Calculations on the (110) face of tetragonal Ti3Mo2Pt in P4/mmm, #123 (8.9 Å film) with HISS (remark: doubtful: it includes the strain energy of another functional's geometry) yield a surface energy of 2.37 J/m2.

With OFR2, we obtain for a neutral Sn-on-Pt antisite (site 2 of 5) in Pt12GaSn3 in P4/mmm (32-atom cell) a density of states within about 0.4 eV of the Fermi level of 0.489 states/eV per atom.

With r2SCAN+rVV10, we obtain for neutral Li at an interstitial site in rhombohedral CaB2NbO6 in R-3, #148 (40-atom cell) a density of states within about 0.4 eV of the Fermi level of 0.640 states/eV per atom.

Calculations on the neutral Hf vacancy (next to 4 C and 2 N) in orthorhombic Hf2Ta2C3N in Pmmm, #47 (32-atom cell, from the pure elements) with DFT-HSE06 (remark: doubtful: it includes the strain energy of another functional's geometry) yield a defect formation energy of 5.89 eV.

With r2SCAN+SOC, we obtain for Be incorporated on the In sublattice in φ-AgIn2 in I4/mcm, #140 (1 in 16) a density of states within about 0.4 eV of the Fermi level of 0.351 states/eV per atom.

With r2SCAN+D3(BJ), we obtain for Bi incorporated on the Nb sublattice in 1T-niobium(IV) telluride in P-3m1, #164 (11.1% Bi) (remark: doubtful: the cells may differ in a second way, such as a distortion that only some of them made, so their differences needn't come from the stated change) a lattice constant a of 3.781 Å, a lattice constant c of 6.668 Å and a change in volume per atom of 2.144 %.

With r2SCAN+rVV10, we obtain for the (010) face of orthorhombic BeZnTe2 in Pmc2_1, #26 (14.3 Å film) an ionization energy of 5.33 eV.

Calculations on the (001) face of monoclinic La5Ir2 in C2/c, #15 (7.3 Å film) with DFT-r2SCAN yield a work function of 2.87 eV.

Calculations on the (110) face of tetragonal ZrPbO4 in I4_1/a, #88 (7.4 Å film) with DFT-HSE06 yield an electron affinity of 4.81 eV.

With MS1, we obtain for monoclinic Sr6Si2SO in C2/m, #12 a calculated band gap of 1.07 eV.

With HSEsol, we obtain for trigonal Hf2Ti3N4 in P-3m1, #164 a density of states within about 0.4 eV of the Fermi level of 0.327 states/eV per atom.

With SCAN, we obtain for monoclinic CsThS2F in P2_1/m, #11 a calculated band gap of 3.41 eV.